First-principles data

Within PBE+U, Cr2CdSe4 spinel is found to have a high-frequency dielectric constant ε∞ of 11.9. As measured, it has an electronic permittivity of 11.3 (spinel, 80 K).
B2 CsBr was studied in r²SCAN0, where its high-frequency dielectric constant ε∞ equals 2.78. In experiments on CsBr (Pm-3m), the electronic permittivity is 2.78.
Within B3LYP, Al2Be3Si6O18 beryl is found to have a high-frequency dielectric constant ε∞ of 2.38.
LaPO4 (space group P21/c) (on the r2SCAN+D4 structure) was studied in r2SCAN, where its high-frequency dielectric constant ε∞ equals 3.35.
Within revPBE+D3, triclinic Mo2Ag2O7 is found to have a high-frequency dielectric constant ε∞ of 5.87.
InI (space group Cmcm, orthorhombic) (on the r2SCAN+rVV10 structure) was studied in r²SCAN with spin-orbit coupling (remark: by independent particles and with the shift to HSE06's gap), where its high-frequency dielectric constant ε∞ equals 9.08. As measured, InI (Cmcm) has an electronic permittivity of 7.7.
Ca2MgSi2O7 (space group P-421m) was studied in revPBE+D3, where its high-frequency dielectric constant ε∞ equals 2.89.
Ba4NaSb3O12 (space group Im-3m, cubic) was studied in r²SCAN0, where its high-frequency dielectric constant ε∞ equals 3.62.
Within BLYP, PbF2 (space group Fm-3m, cubic) is found to have a high-frequency dielectric constant ε∞ of 3.20. In the lab, PbF2 (Fm-3m) shows an electronic permittivity of 2.9 (fluorite, approximate value).
Within HSEsol, rock-salt RbBr (space group Fm-3m, cubic) is found to have a high-frequency dielectric constant ε∞ of 2.45. As measured, it has an electronic permittivity of 2.36 (square of refractive index).
Within revPBE, VYO4 (space group I4_1/amd, tetragonal) is found to have a high-frequency dielectric constant ε∞ of 4.16.
Within r²SCAN+D3, Ca2AlNbO6 (space group P21/c) is found to have a high-frequency dielectric constant ε∞ of 4.24.